DFT results

amorphous form of InGaZnO4, Ga atom (bonded to 4 O; 3.38 Å from the defect) at an O vacancy holding two H (charge +2; as one H on metal and a hydroxyl; the missing O was bonded to 2 In and 1 Zn; nearest metals In at 2.0 Å, In at 2.3 Å, Zn at 2.7 Å, Ga at 3.4 Å and Ga at 3.6 Å)
functional: HSE06 on r2SCAN geometries
remark: such values missed their lab check; a learned potential made the glass; the structure isn't a minimum in HSE06; the sign means little, as η is near 1
⁷¹Ga quadrupole coupling constant (C_Q): 13.9 MHz

Si–O bond-breaking reaction of water with Si(OSiH3)2(OH)-OSiH3 (a cluster mimicking SiO2) promoted by aqueous ethane-1,2-diamine, associative pathway, 3 additional explicit waters, etchant concentration 1 mol/L
functional: ωB97M-V/SMD//B3LYP-D4
remark: this method missed its lab check
ΔE_el(separated reactants → reactant complex): -71.6 kJ/mol
electronic energy of TS1 (Si–O bond formation and H transfer) relative to the separated reactants: -24.2 kJ/mol
electronic energy of intermediate 1 (adduct) referenced to the infinitely separated reactants: -39.7 kJ/mol
TS2 electronic energy (H transfer, vs. free reactants): -37.9 kJ/mol
electronic energy of the adduct intermediate IM2 with respect to the separated reactants: -68.3 kJ/mol
electronic energy of the silicon–oxygen bond cleavage transition state (TS3) referenced to the infinitely separated reactants: -34.1 kJ/mol

hexagonal MoC (P-6m2), copper diffusing by the vacancy mechanism, substituting for C, as a complex with a vacant C site
functional: PBEsol on r2SCAN geometries
remark: not checked against measurements; activation energies built on it missed their lab check
migration energy in the (001) plane: 1.84 eV
upper bound on the migration barrier for three-dimensional diffusion: 4.67 eV
energy of the highest solute–vacancy exchange transition state above the lowest-energy solute–vacancy pair: 0.62 eV

pair of neutral Sr and Pd atoms in vacuum, collision treated classically, repulsive wall only, lowest state found, as a function of relative translational energy
functional: scalar-relativistic CCSD(T)
remark: not checked against measurements; less sure, as one determinant describes the pair poorly
diffusion cross-section Q⁽¹⁾ at E = 1000 eV: 1.75 Å²
diffusion cross-section Q⁽¹⁾ at E = 3000 eV: 0.914 Å²

H-passivated Si(100)-2×1 surface made up of H–Si–Si–H dimers, band of the bend of SiH bonded to three Si (4 modes per cell) at the reacting site before the step Si-H* + HfBr4 → Si-HfBr3* + HBr, supercell cross-section 1.2 nm²
functional: r2SCAN+rVV10
ω_harm (intensity-weighted mean): 619 cm-1
ν̃_harm with H replaced by ²H: 458 cm-1

the gas-phase reaction BI → B + I
functional: PBE0-D3(BJ)
remark: not checked against measurements
bond dissociation enthalpy (BDE) at 298 K: 334.2 kJ/mol
reaction entropy ΔS_r (298 K, 1 bar): 101 J/(mol K)

Co(CO)2(NO)⁻ + N2 channel of dissociative attachment to Co(CO)2(NO)(N2) in the gas phase
functional: r2SCAN-D4//ωB97X-D3(BJ)
remark: not checked against measurements
E_th (thermochemical, 0 K): -1.22 eV

SiH4 adsorbed on Ir(111) with an F precoverage of 13.6 nm⁻², cell cross-section 1.03 nm^2
functional: r2SCAN+rVV10//rev-vdW-DF2
remark: the same calculation in rev-vdW-DF2 missed its lab check on clean surfaces; an adsorbed state may be short-lived; it may split as it lands
energy of adsorption (negative = exothermic): -1.65 eV

interstitial H near the interface of Si3N4 on the polar faces of Al0.25Ga0.75N, 3.6 Å into the Al0.25Ga0.75N from interface 1, the metal face, (0001), of Al0.25Ga0.75N against Si3N4, bonded to 1 N at charge +1, bonded to 1 Al + 2 Ga at charge -1
functional: r²SCAN
remark: one site in one model; a metastable level in HSE06; the H stays a proton, with its electrons on the stack's own atoms; its depth differs with its charge; the same calculation in HSE06 missed its lab check
defect transition level (0/-1) above E_V of Al0.25Ga0.75N: 1.93 eV

monoclinic CuAl (C2/m), off-center Cl on Al's site, Al(4i) site with d_NN = 2.50 Å (to Cu), cell angle β = 125°
functional: r²SCAN
remark: not checked against measurements
ΔE_f relative to the most stable Cl site (Cu-rich limit set by E_f = 0 for a native defect): 0.01 eV
ΔE_f relative to the most stable Cl site (Al-rich limit set by E_f = 0 for a native defect): 0.62 eV
relative formation energy of Cl (most stable site = 0) at chemical potentials midway between the two limits: 0.17 eV

gaseous VOBr2, name: dibromooxovanadium
functional: PBE0-D3(BJ)//ωB97X-D3(BJ)
remark: not checked against measurements
IP_ad: 9.65 eV
E(neutral) − E(anion) with both at the neutral equilibrium geometry: 2.69 eV
adiabatic electron affinity: 3.00 eV
E(neutral) − E(anion) at the anion's equilibrium geometry: 3.32 eV

Al on Ga's site with added F near the interface of amorphous Al2O3 on amorphous InGaZnO4, 6.3 Å into the amorphous InGaZnO4 from interface 1
functional: HSE
remark: one site in one model; the glass itself may hold the carrier; this method missed its lab check
E_t − E_v (0/-1), a-InGaZnO4: 0.75 eV

wurtzite AlN:In with 8.33% cation substitution and In columns running along the c axis, no external stress, supercell composition Al44In4N48
functional: GGA-PBEsol
remark: not checked against measurements
lattice constant a: 3.146 angstrom
lattice parameter c: 5.047 angstrom

SiMe3(NH2) adsorbed on bare Cu(111), molecular adsorbate, areal density 1.14 nm⁻²
functional: rev-vdW-DF2
remark: the same calculation in r2SCAN+rVV10 missed its lab check
adsorption energy, defined as E(adsorbate/surface) − E(surface) − E(free adsorbate): -0.83 eV

amorphous HfO2 film surface with an areal OH density of 6.7/nm², reaction O-[C3H9Si]* + Hf(NMe2)4 → O-Hf(NMe2)3* + [C3H9Si]NMe2 (Hf(NMe2)4 = tetrakis(dimethylamido)hafnium) at a full inhibitor layer of methoxytrimethylsilane (bound by SiMe3(OMe) + H* → SiC3H9* + CH4O; 2.5 per nm²), 1.19 nm² supercell, gas pressure 10 Pa
functional: transition-state theory on ωB97M-V//r2SCAN+rVV10
remark: not checked against measurements; an unconfirmed saddle; one patch of a glass that a learned potential made; other bonds change too; with estimated vibrations
log10 of the first-order rate constant for reaction of the adsorbed species, in s⁻¹, at 250 °C: -9.8

hydroxylated α-Al2O3(0001) (15.3 nm⁻² bridging OH) with 15.3 nm⁻² of the OH exchanged for Cl, removal of one surface atom as AlCl3(g), 1.37 nm^2 surface supercell
functional: RPBE//r2SCAN+rVV10
remark: not checked against measurements; a rebuilt layer, which a real surface needn't reach; an upper bound
minimum removal energy over the sites sampled, any ligands coming from the surface: 0.07 eV

SiO2(101) surface (α-cristobalite) bearing 4.9 OH/nm² as single silanols, reaction O-H* + RuCp2 → O-Ru(C5H5)* + CpH (first ligand exchange), periodic surface cell, 1.63 nm²
functional: HSE06-D3(BJ)//r2SCAN+rVV10
remark: not checked against measurements
adsorption energy prior to reaction, negative for binding: -0.89 eV
energy change on going from the separated reactants to the separated products: 2.22 eV
reaction energy from separated reactants to separated products, best site found: 1.97 eV
E_rxn with the gaseous product still adsorbed, relative to the separated reactants: 0.58 eV
ΔE_des of the gaseous product: 1.64 eV

wurtzite Zn0.67Mg0.33O with Y on 8.33% of the cation sites and compensating vacancies on 4.17% of the cation sites, stress-free, one quasi-random Zn26Mg16Y4O48 cell
functional: r2SCAN+rVV10
remark: not checked against measurements
lattice constant a: 3.266 angstrom
lattice parameter c: 5.166 angstrom

gaseous RuO3F, name: fluorotrioxoruthenium
functional: CCSD(T)//ωB97X-D3(BJ)
remark: not checked against measurements; a large triples correction
first vertical ionization energy: 10.12 eV
IP_ad: 10.01 eV

SiH3OH adsorbed on Mo(111)
functional: r2SCAN+rVV10//rev-vdW-DF2
remark: the same calculation in rev-vdW-DF2 missed its lab check
energy of adsorption (negative = exothermic): -2.08 eV
ΔE_form with H2O, SiH4 and H2 gases as the energy reference: -2.75 eV

gaseous SbBr3, name: antimony tribromide
functional: ωB97M-V without VV10//ωB97X-D3(BJ)
remark: not checked against measurements
isotropic static electronic polarizability: 16.1 Å^3

the gas-phase dissociative ionization e⁻ + ZnCl(OCH2CF3) → Zn(OCH2CF3)⁺ (rearranged) + Cl + 2 e⁻
functional: r2SCAN-D4//ωB97X-D3(BJ)
remark: not checked against measurements
E_th (thermochemical, 0 K): 12.82 eV

amorphous multicomponent oxide with In, Ga and Zn cations in a mole ratio of 2:1:1, O atom (neighbours In at 2.01 Å (which has 4 O), In at 2.09 Å (5 O), In at 2.12 Å (5 O)), non-defective cell, melt-quench realization 1
functional: r²SCAN
remark: not checked against measurements; a learned potential made the glass
initial-state O 1s core-level binding energy shift relative to the O average in the defect-free film: -0.12 eV

cubic Y2O3, (Ge_Y–N_O) defect complex, charge +4, C1 symmetry, local vibrational mode: the 2nd highest of 4 found about its light atoms, an asymmetric O-N-O stretch
functional: r²SCAN
remark: its lab check passed, but had no case like this
harm. freq.: 699 cm-1
harmonic frequency ω with nitrogen-15 substituted for the defect's nitrogen-14 atom: 694 cm-1
harmonic frequency with ¹⁸O substituted for ¹⁶O at a nearby O site: 693 cm-1